{"formula": "Zr4Nb4Ni", "sg": "I4/mmm", "xc": "r²SCAN", "remark": "doubtful: the cell and its end members may not have kept one structure", "energy of mixing ΔE_mix (reference states: Zr₈Ni and Nb₈Ni, both in space group I4/mmm) [meV atom⁻¹]": 127.6}